LDA on rescaled PBEsol geometries run on platinum (Pt) [Fm-3m], Co impurity on the (111) surface, fcc-site adsorption of atomic Co on the terrace, line density 1 per 8.3 Å of step, non-reconstructed (332) vicinal face with close-packed B steps (triangular risers), 12.8 Å terrace width finished: magnetic moment of Co = 2.0 μB
TASK run on V_Ga near the SiO2/(1-100)-oriented GaN interface, 6.2 Å from interface 2 on the GaN side, site with 4 N neighbors (remark: one site in one model; one charge is only metastable; the defect moves or rebonds away from this site; a broken-symmetry spin state; the same calculation in HSE06 missed its lab check) finished: transition level above valence band of GaN (+2/+1) = -0.32 eV
BEEF-vdW on rev-vdW-DF2 geometries run on bare tetragonal SrTiO3(001), TiO2-ended, ordered monolayer of the carboxylic acid C11H5F17O2 (R-COOH → RCOO* + H*, R = 1H,1H,2H,2H-perfluorodecyl, H* on a surface anion), 1-molecule cell, 1.65 molecules/nm² (remark: this kind of calculation missed its lab check; such changes were mostly too negative) finished: change in work function on coating (the step in the vacuum level, with no band bending) = -0.64 eV
r²SCAN run on ditantalum carbide (Ta2C) [P-3m1], Cr diffusion via vacancies, substituting for Ta, as a complex with a vacant Ta site (remark: not checked against measurements) finished: solute-vacancy binding energy (positive if they attract) = 0.33 eV
DD-PBE0 on HSE06 geometries run on beta-gallia, (Li(Ga) + Zr(Ga)) complex, charge 0, spin 1/2, on the Ga site with 4 O at a mean 1.84 Å and the Ga site with 6 O at a mean 2.00 Å, about C1 symmetry, nucleus: Ga with 4 O at 1.83 to 1.86 Å, 3.29 Å from the atom with the most spin (remark: the isotropic part lacks core polarization) finished: isotropic ⁶⁹Ga hyperfine coupling a = -16.2 MHz, axial ⁶⁹Ga hyperfine coupling b (A∥ = a + 2b) = 0.48 MHz
PBEsol ΔSCF on r2SCAN+rVV10 geometries run on chlorinated rutile TiO2(110), with 2.6 terminal Cl and 2.6 bridging Cl per nm², S atom (bonded to H and C, and to Ti of the surface; donating an H bond to O) of intact adsorbed EtSH, adsorbate coverage of 0.87 per nm² (remark: its lab check passed, but had no case like this) finished: core-level S 2p3/2 binding energy (from the vacuum level of the adsorbate-free surface, calibrated to one measured line) = 169.28 eV
GGA-PBEsol run on zirconium disilicide (ZrSi2) [Cmcm], C49 structure, axes c < a < b, in tension along [010], other stresses relaxed (remark: the same calculation in r2SCAN missed its lab check) finished: ideal tensile strength (first peak of the true stress) = 20.4 GPa
r2SCAN-D4/SMD//B3LYP-D4 with no outer waters and a literature proton hydration energy run on aqueous acid–base equilibrium [Ba(C4H4O6)(H2O)6] ⇌ H⁺ + [Ba(C4H4O6)(OH)(H2O)5]⁻, ligand, in any protonation state: L-tartrate (remark: the same calculation in ωB97M-V/SMD missed its lab check; the method's mean absolute error on like measurements is 4.0 log units) finished: pKa at 25 °C = 16.0
CCSD(T)//ωB97X-D3(BJ) run on gas-phase dissociative electron attachment e⁻ + FeCpH(CO) → FeH(CO)⁻ + Cp (remark: not checked against measurements; some of this molecule's thresholds have a large triples correction) finished: thermochemical threshold energy at 0 K = 2.48 eV
HSE run on 4H-carborundum, (B(C) + Ge(Si)) complex, minimum-energy configuration at every charge state (remark: not checked against measurements) finished: lowest principal value of the elastic dipole (positive if it expands the crystal) (charge -1, Fermi level at the valence band top) = 10.0 eV, middle principal value of the elastic dipole (positive if it expands the crystal) (charge -1, Fermi level at the valence band top) = 10.6 eV, highest principal value of the elastic dipole (positive if it expands the crystal) (charge -1, Fermi level at the valence band top) = 14.5 eV
r2SCAN with semicore states run on amorphous In-Zn-O with In:Zn = 1:1, O atom (bonded to 1 In and 2 Zn at 1.89 to 2.06 Å), defect-free quenched configuration #5 (remark: such values missed their lab check; a learned potential made the glass) finished: quadrupole coupling C_Q of ¹⁷O = -3.21 MHz
optB86b-vdW on r2SCAN geometries run on wolfram (W) [Im-3m], Hf diffusion via vacancies, substituting for W, as a complex with a vacant W site (remark: the same calculation in r2SCAN missed its lab check on differences between solutes) finished: activation energy of diffusion with equilibrium vacancies = 4.97 eV, activation energy of diffusion at a fixed vacancy concentration = 1.69 eV
r²SCAN run on wurtzite GaN with Mg on 8.33% of the cation sites and Si on 8.33% of the cation sites, (0001) film at +2% biaxial strain, one quasi-random Ga40Mg4Si4N48 cell, uniform polarization reversal through the layered hexagonal structure (remark: not checked against measurements) finished: switching barrier = 446.8 meV per formula unit, energy of the reversed state relative to the start, with the dopants left in place = 2.2 meV per formula unit, spontaneous polarization (half the charge switched along c) = 126.9 μC/cm²
harmonic transition-state theory on r2SCAN+rVV10//rev-vdW-DF2 run on dissociation of adsorbed N2H4 into adsorbed NH2NH and H on N(CH3)2-precovered Mo(110) (2.7 N(CH3)2 per nm²), slab cell with a surface area of 1.12 nm² (remark: the same calculation in rev-vdW-DF2 missed its lab check on clean surfaces' barriers; any barrier to entering the layer is left out) finished: log10 of the reaction probability per collision from the gas (300 °C, if the layer doesn't block it) = 0.0
GGA-PBEsol run on Ti substituting for Si at the coincidence interface of Si-terminated CoSi2(111) with Ti(0001), Γ = 1/0.86 atoms/nm², 7:12 interface supercell, twisted by 10.9°, Ti lattice strained -2.2% and -2.2% (remark: the same calculation in r2SCAN missed its lab check; an idealized interface, with no sites tried inside the Ti; the partner has distorted; the fracture surfaces are metastable; the interface was relaxed in a higher electronic state; the conductor would break within itself first) finished: Rice-Wang change in the work of separation per solute atom (negative if embrittling) (solute on the CoSi2 fracture surface) = 0.13 eV
DD-PBE0 on HSE06 geometries run on wurtzite GaN [P63mc], Ca on Ga's site next to Sc on Ga's site, charge 0, spin 1/2, about C1 symmetry, nucleus: Sc with 4 N at 2.01 to 2.08 Å, part of the defect, 4.9 Å from the atom with the most spin (remark: not checked against measurements) finished: quadrupole coupling eQVzz/h of ⁴⁵Sc = 8.94 MHz